Simulation summary

solid C4H16B2N2 (SMILES C[N+]1(C)[BH2-][N+](C)(C)[BH2-]1), molecular crystal in the P1̄ structure, primitive cell of 1 formula unit | rev-vdW-DF2 (remark: this method missed its lab check on differences between like compounds) | Δ_subE_ZPE: -3.5 kJ mol⁻¹
sublimation Ga2(C2H4S2)2(Me)2(s) → Ga2(C2H4S2)2(Me)2(g) (C2H4S2 has SMILES [S-]CC[S-]), molecular crystal in the P1̄ structure, primitive cell of 1 formula unit | rev-vdW-DF2 (remark: this method missed its lab check on differences between like compounds; a free molecule has an imaginary mode) | Δ_subE_ZPE: -4.7 kJ mol⁻¹
solid V(acac)2O, molecular solid, space group: P1̄, formula units per primitive cell: 2 | rev-vdW-DF2 (remark: this method missed its lab check on differences between like compounds) | Δ_subE_ZPE: -5.8 kJ mol⁻¹
1/2 Sn₂F₄(s) → SnF₂(g), molecules joined by long bonds, space group C2/c, 4 formula units per primitive cell | rev-vdW-DF2 (remark: this method missed its lab check on differences between like compounds) | Δ_subE_ZPE: -1.7 kJ mol⁻¹
solid Dy(iPr-guan)3, molecular crystal, space group P-1, 2 formula units per primitive cell | rev-vdW-DF2 (remark: this method missed its lab check on differences between like compounds) | Δ_subE_ZPE: -4.1 kJ mol⁻¹
the sublimation 2 BiI3(s) → Bi2I6(g), layered structure, space group R-3, 2 formula units per primitive cell | rev-vdW-DF2 (remark: this method missed its lab check on differences between like compounds) | Δ_subE_ZPE: -1.7 kJ mol⁻¹
reaction Nb₂Br₁₀(cr) = Nb₂Br₁₀(g), molecular crystal in the P1̄ structure, primitive cell of 1 formula unit | rev-vdW-DF2 (remark: this method missed its lab check on differences between like compounds) | Δ_subE_ZPE: -1.7 kJ mol⁻¹
the sublimation 1/2 In2(C2H6NO)2(Me)4(s) → InC4H12NO(g) (C2H6NO has SMILES CN(C)[O-]), molecular crystal, space group P21/c, 2 formula units per primitive cell, hypothetical packing copied from the Ga analogue | rev-vdW-DF2 (remark: this method missed its lab check on differences between like compounds; the real compound may be bridged, and far less volatile) | Δ_subE_ZPE: -5.2 kJ mol⁻¹
solid V(NMe2)4, molecular solid, space group: P1̄, formula units per primitive cell: 4 | rev-vdW-DF2 (remark: this method missed its lab check on differences between like compounds) | Δ_subE_ZPE: -3.7 kJ mol⁻¹
solid Sn(PMe3)2Cl4, molecular solid, space group: P21/c, formula units per primitive cell: 2 | rev-vdW-DF2 (remark: this method missed its lab check on differences between like compounds) | Δ_subE_ZPE: -3.3 kJ mol⁻¹
crystalline Zr(C₅H₅)₂Cl₂, molecular solid, space group: P1̄, formula units per primitive cell: 4 | rev-vdW-DF2 (remark: this method missed its lab check on differences between like compounds) | Δ_subE_ZPE: -2.7 kJ mol⁻¹
the sublimation 1/2 Cd2(S2CNEt2)4(s) → CdC10H20N2S4(g), molecular crystal, space group P21/c, 2 formula units per primitive cell | rev-vdW-DF2 (remark: this method missed its lab check on differences between like compounds) | Δ_subE_ZPE: -3.2 kJ mol⁻¹